{"formula": "Ni₂In₃", "sg": "P3̄m1", "case": "Cu dopant on an In site (CuIn) (11-fold site), 1 of 18 replaced", "xc": "r2SCAN meta-GGA", "remark": "doubtful", "substitution energy [eV]": 0.75}
{"formula": "FeAl₃Si₂", "sg": "Pbcn", "case": "Bi dopant on a Si site (BiSi), 1 of 8 replaced", "xc": "PET-OMat-S (machine-learned potential)", "substitution energy [eV]": 1.91}
{"formula": "Ge2Si3", "sg": "I-4m2", "case": "Sn substituting for Si (site 2 of 3), 1 in 18", "xc": "r2SCAN meta-GGA", "substitution energy [eV]": 0.49}
{"formula": "rutile ruthenium oxide", "case": "Si dopant on an O site (SiO), 1 of 16 replaced", "xc": "optB88-vdW", "remark": "doubtful: it includes the strain energy of another functional's geometry", "substitution energy [eV]": 4.95}
{"formula": "metallic rhodium (Rh)", "case": "Gd substitutional (GdRh), 1 of 27 replaced", "xc": "HSE06 hybrid DFT", "substitution energy [eV]": -0.68}
{"formula": "tantalum(V) oxide (Ta₂O₅)", "sg": "Cmmm", "case": "Ce dopant on a Ta site (CeTa), 1 of 12 replaced", "xc": "r2SCAN meta-GGA", "remark": "doubtful", "substitution energy [eV]": 2.25}
{"formula": "Hf₃Rh₂In₃", "sg": "P6̄2m", "case": "Fe dopant on a Rh site (FeRh), 1 of 6 replaced", "xc": "HSE06 hybrid DFT", "remark": "doubtful", "substitution energy [eV]": 2.79}
{"formula": "Ga₂Al₄P₅As", "sg": "Cm", "case": "Pb dopant on an Al site (PbAl) (site 3 of 4), 1 of 12 replaced", "xc": "PBEsol+D3(BJ)", "remark": "doubtful: it includes the strain energy of another functional's geometry", "substitution energy [eV]": 2.42}
{"formula": "Fe₁₃Ge₃", "sg": "Pm3̄m", "case": "Al dopant on a Fe site (AlFe) (site 2 of 4), 1 of 26 replaced", "xc": "r2SCAN meta-GGA", "substitution energy [eV]": -0.24}
{"formula": "Cu₂HgSnSe₂Te₂", "sg": "C2", "case": "S dopant on a Se site (SSe), 1 of 8 replaced", "xc": "r2SCAN meta-GGA", "substitution energy [eV]": -0.07}
{"formula": "FeCo₄Ni₃B₄", "sg": "Amm2", "case": "Mn dopant on a Co site (MnCo) (next to 4 B, 2 Co and 9 Ni), 1 of 12 replaced", "xc": "DFT (PBEsol)", "remark": "doubtful", "substitution energy [eV]": 0.13}
{"formula": "4H(a)-tantalum diselenide", "case": "I dopant on a Se site (ISe) (site 1 of 4), 1 of 24 replaced", "xc": "rVV10", "substitution energy [eV]": 0.00}